DFT results

| compound | space group | expt. | theory | result |
|---|---|---|---|---|
| orthorhombic K4SnO3 | Pbca, no. 61 | - | HSE06 | calculated smallest direct band-gap energy Eg,dir 3.03 eV; calculated electronic band gap Eg with SOC included 3.03 eV; calculated minimum direct band gap with spin-orbit coupling 3.03 eV |
| Tl2CuAsO4 | P21/c | - | HSE06 | calculated smallest direct band-gap energy Eg,dir 2.54 eV; calculated electronic band gap Eg with SOC included 2.38 eV; calculated minimum direct band gap with spin-orbit coupling 2.44 eV |
| monoclinic CsCeS2Cl | P2_1/m, no. 11 | - | HSE06 | calculated smallest direct band-gap energy Eg,dir 2.48 eV; calculated electronic band gap Eg with SOC included 2.23 eV |
| tetragonal CaLaAlO4 | I4mm, no. 107 | - | HSE06 | calculated smallest direct band-gap energy Eg,dir 4.93 eV; calculated electronic band gap Eg with SOC included 4.48 eV |
| LiTiO(AsO4) | Pnma | - | HSE06 | calculated smallest direct band-gap energy Eg,dir 5.36 eV; calculated electronic band gap Eg with SOC included 5.20 eV |
| monoclinic AgAsS2 | Cc, no. 9 | AgAsS2 (phase not stated): smallest direct gap 2.14 eV (293 K, photoconductivity spectral maximum), band gap 2.11 eV (295 K, indirect, polarization parallel to crystal axis, indirect absorption edge) | HSE06 | calculated smallest direct band-gap energy Eg,dir 2.12 eV; calculated electronic band gap Eg with SOC included 2.00 eV |
| monoclinic Na2WCl6 | P2_1/c, no. 14 | - | r2SCAN+U+rVV10 | calculated smallest direct band-gap energy Eg,dir 1.80 eV; calculated electronic band gap Eg with SOC included 1.79 eV |
| orthorhombic ordered Cs0.75K0.25H | Cmmm, no. 65 | - | HSE06 | calculated smallest direct band-gap energy Eg,dir 3.02 eV; calculated electronic band gap Eg with SOC included 3.01 eV |
| C15H12O2S | P-1 | - | HSE06 | calculated smallest direct band-gap energy Eg,dir 3.78 eV; calculated electronic band gap Eg with SOC included 3.69 eV |
| triclinic C18H12CrF6 | P-1, no. 2 | - | HSE06 | calculated smallest direct band-gap energy Eg,dir 2.79 eV; calculated electronic band gap Eg with SOC included 2.69 eV |
| triclinic CsUH2Br8 | P-1, no. 2 | - | HSE06 | calculated smallest direct band-gap energy Eg,dir 2.94 eV |
| rhombohedral RaSeF6 | R-3m, no. 166 | - | HSE06 | calculated smallest direct band-gap energy Eg,dir 5.63 eV; calculated electronic band gap Eg with SOC included 5.48 eV; calculated minimum direct band gap with spin-orbit coupling 5.51 eV |
| tetragonal BaScTe2F | P4/mmm, no. 123 | - | r2SCAN+rVV10 | calculated smallest direct band-gap energy Eg,dir 0.46 eV; calculated electronic band gap Eg with SOC included 0.44 eV |
| SrSbO3 | P21/c | - | HSE06 | calculated smallest direct band-gap energy Eg,dir 2.87 eV; calculated electronic band gap Eg with SOC included 1.97 eV; calculated minimum direct band gap with spin-orbit coupling 2.84 eV |
| monoclinic PaTe2Br2 | C2/m, no. 12 | - | HSE06 | calculated smallest direct band-gap energy Eg,dir 0.23 eV |
| monoclinic Cs3PO3S | P2_1/m, no. 11 | - | HSE06 | calculated smallest direct band-gap energy Eg,dir 5.03 eV; calculated electronic band gap Eg with SOC included 5.03 eV |